First-principles data

We ran DFT-r2SCAN on ordered BaMg0.5Zn1.5Al2 in P-4m2, tetragonal and found that its E_form is -0.21 eV/atom.
When Nb5Pt2Ti in P-4m2, tetragonal is calculated with DFT-r2SCAN, the E_form is -0.52 eV/atom.